At the r2SCAN+rVV10 level, Hf(HPO3)2 (space group No. 14) shows a hole self-trapping energy of 0.79 eV and a single-particle level of the hole polaron measured from the VBM of 2.17 eV.
At the DFT-r2SCAN level, CaLaS2F (space group No. 129) shows a V/N of 20.9 Å³/atom.
According to r2SCAN+rVV10, against HSE06's band edges, a substitutional Te impurity at the I site in CuI (space group No. 216) has an acceptor transition level of the dopant relative to the valence-band maximum of 0.31 eV and an energy separation between the deepest defect level and the nearest band edge of 0.31 eV.
According to DFT-r2SCAN, a (0001)-oriented Mg surface (space group No. 194) has an E_vac − EF of 3.49 eV. When Mg (hcp, P63/mmc) is measured, the work function is 3.86 eV ((0001) face).
At the DFT-r2SCAN level, a (110)-oriented RaRh2 surface (space group No. 212) (alternative slab cut) shows a specific surface energy of 1.00 J m-2.
According to DFT-HSE06, CsScTe2 (space group No. 166) has a theoretical energy band gap of 1.53 eV.
According to DFT-PBE, BaLa4Y5 (space group P-6m2) has a density of 5.24 g/cm³, a cohesive energy (E_coh) of 3.94 eV atom⁻¹ and a density of states at the Fermi energy of 1.48 per eV per atom.
According to DFT-r2SCAN, Eu2BiO2 (space group No. 139) has a V/N of 22.7 Å³/atom.
According to r2SCAN, Na-doped SnO (10^16 cm⁻³) grown at 500 °C with an anion share of 0 (remark: in holes, at the solubility limit) has a base-10 logarithm of the doping limit per cm³ of 19.79.
At the r2SCAN+rVV10 level, Mo5B2As (space group No. 140) shows a density of 9.39 g/cm³, an energy relative to competing phases of 47 meV/atom, a cohesive energy (E_coh) of 6.02 eV atom⁻¹ and a density of states at the Fermi energy of 0.64 per eV per atom.
At the r2SCAN+rVV10 level, Li3AlSe3 (space group No. 1) shows a density of 3.27 g/cm³ and a cohesive energy (E_coh) of 3.67 eV atom⁻¹.
According to DFT-r2SCAN, BaPr3Ni4 (space group P2/c) (no spin) has an E_f of -0.12 eV atom⁻¹.
According to DFT-r2SCAN, a (101)-oriented LiSr2CuO4 surface (space group No. 139) has an IP of 3.37 eV.
At the DD-RSH-CAM with spin-orbit coupling level, demicheleite-(Cl) (BiSCl) (space group No. 62) shows a theoretical energy band gap of 2.22 eV. In experiments on BiSCl (Pnma), the band gap is 1.89 eV (SbSI type).
According to DFT-r2SCAN, PbTiO4 (space group No. 13) has an E_f of -2.14 eV atom⁻¹.
According to DFT-r2SCAN, GdBeB (space group No. 187) has a density of 6.75 g/cm³, an energy relative to competing phases of 162 meV/atom, a cohesive energy (E_coh) of 4.86 eV atom⁻¹ and a density of states at the Fermi energy of 0.40 per eV per atom.